* sodium selenate (Fddd), (010) facet, 7.8 Å thick layer: vdW-DF-cx ionisation energy 6.73 eV